Simulation summary

## tetragonal Li2MgHfO4 (lithium magnesium hafnium oxide) (I-4m2, #119)
r2SCANh results
net moment: 0.00 μB per atom